Task: estimate the DFT-PBEsol result for monoclinic SrIn2O4 (space group P21/m).
Answer: min. optical phonon freq. at Γ (imag. as negative) 73.69 cm-1, average high-frequency dielectric constant 4.196 and static refractive index n(0) averaged over directions 2.049

Q: What does SOGGA11 give for cubic TiCu2 (space group Fd-3m)?
A: The min. optical phonon freq. at Γ (imag. as negative) is 97.99 cm-1.

Q: What does DFT-HSE06 give for AgH (space group P63/mmc)?
A: The min. optical phonon freq. at Γ (imag. as negative) is -1235 cm-1.

Task: estimate the DFT-r2SCAN result for rhombohedral ordered In0.2Ga0.8As0.4P0.6 (space group R3m).
Answer: min. optical phonon freq. at Γ (imag. as negative) 45.91 cm-1

Task: estimate the PET-OMat-S (machine-learned potential) result for hexagonal La2Cu2GeGa (space group P-6m2).
Answer: min. optical phonon freq. at Γ (imag. as negative) 62.03 cm-1

Q: What does DFT-r2SCAN give for MgAg2SnSe4 (space group I-42m) (-0.5% biaxial strain in the (100) plane)?
A: The min. optical phonon freq. at Γ (imag. as negative) is 34.29 cm-1.

Q: What does DFT-r2SCAN give for orthorhombic Si2CSn (space group Fmm2) (biaxially strained by -1.5% in the (010) plane)?
A: The min. optical phonon freq. at Γ (imag. as negative) is 147.6 cm-1.

Task: estimate the DFT-r2SCAN result for cubic YZrF6 (space group Fm-3m).
Answer: min. optical phonon freq. at Γ (imag. as negative) 51.09 cm-1

Q: What does DFT-r2SCAN give for Zn4TaPN6 (space group Cm) (on the lattice of Zn4AsPN6)?
A: The min. optical phonon freq. at Γ (imag. as negative) is 110.6 cm-1.

Task: estimate the DFT-r2SCAN result for orthorhombic CaLaPdCu (space group Amm2).
Answer: min. optical phonon freq. at Γ (imag. as negative) 89.49 cm-1

Q: What does rev-vdW-DF2 give for tetragonal Y2ZrP3 (space group I4/mmm)?
A: The min. optical phonon freq. at Γ (imag. as negative) is 103.7 cm-1.

Task: estimate the PET-OMat-S (machine-learned potential) result for cubic Cr4NiGaS8 (space group F-43m).
Answer: min. optical phonon freq. at Γ (imag. as negative) 136.1 cm-1

Q: What does vdW-DF3-opt1 give for cubic LaInF6 (space group Fm-3m) (+2% biaxial strain in (001), no Poisson relaxation)?
A: The min. optical phonon freq. at Γ (imag. as negative) is 46.81 cm-1.

Q: What does DFT-HSE06 give for VRuPtPd (space group Pmmm) (on the lattice of TaRuPtPd)?
A: The min. optical phonon freq. at Γ (imag. as negative) is -108.7 cm-1.

Task: estimate the DFT-r2SCAN result for orthorhombic ordered In0.25Ga0.75P0.75As0.25 (space group Amm2).
Answer: min. optical phonon freq. at Γ (imag. as negative) 61.74 cm-1

Q: What does SevenNet-0 (machine-learned potential) give for PtZn2In (space group I-4m2)?
A: The min. optical phonon freq. at Γ (imag. as negative) is 56.90 cm-1.

Task: estimate the r²SCAN+rVV10 result for tetragonal Ni5BiTe2 (space group I4/mmm).
Answer: min. optical phonon freq. at Γ (imag. as negative) 59.79 cm-1

Experiment gives ZnTe (F-43m) a refractive index of 2.79 (at 1000 nm, 298 K). Experiment gives ZnTe (sphalerite, F-43m) an electronic permittivity of 7.28.
Q: What does DFT-r2SCAN give for hexagonal ZnTe (space group P63mc)?
A: The min. optical phonon freq. at Γ (imag. as negative) is 17.59 cm-1, the average high-frequency dielectric constant is 7.810 and the static refractive index n(0) averaged over directions is 2.795.

Task: estimate the rVV10 result for h-BN (space group P63/mmc) (+3.6% shear strain between [11-20] and [0001]).
Answer: min. optical phonon freq. at Γ (imag. as negative) 45.35 cm-1

Task: estimate the DFT-HSE06 result for tetragonal SrMoIr (space group P4/nmm).
Answer: min. optical phonon freq. at Γ (imag. as negative) 84.46 cm-1

Task: estimate the DFT-PBEsol result for orthorhombic YInO3 (at a pressure of 4.5 GPa).
Answer: min. optical phonon freq. at Γ (imag. as negative) -30.12 cm-1, average high-frequency dielectric constant 4.631 and static refractive index n(0) averaged over directions 2.152

Task: estimate the DFT-PBEsol result for orthorhombic AgBiOTe (space group Cmme) (at a pressure of 1.5 GPa).
Answer: min. optical phonon freq. at Γ (imag. as negative) -36.57 cm-1

Task: estimate the DFT-HSE06 result for tetragonal PdAuSn4 (space group P4/mmm).
Answer: min. optical phonon freq. at Γ (imag. as negative) 32.56 cm-1

Task: estimate the DFT-PBEsol result for tetragonal LuGeS (space group P4/nmm).
Answer: min. optical phonon freq. at Γ (imag. as negative) 72.64 cm-1